We ran r2SCAN meta-GGA on trigonal NaLiZnO₂ (P3m1) and found that its density-of-states mass of the electrons is 0.32 mₑ, its electron mass in the lightest direction is 0.32 mₑ, its electron mass in the heaviest direction is 0.35 mₑ, its density-of-states mass of the holes is 5.38 mₑ, its hole mass in the lightest direction is 2.21 mₑ and its hole mass in the heaviest direction is 11.22 mₑ.
When SnI2 (Pnma) is calculated with r2SCAN+rVV10, the density-of-states mass of the electrons is 1.258 mₑ, the electron mass in the lightest direction is 0.30 mₑ, the electron mass in the heaviest direction is 0.693 mₑ, the electrons' distance to the next band at their edge is 0.27 eV, the density-of-states mass of the holes is 1.774 mₑ and the hole mass in the lightest direction is 0.842 mₑ.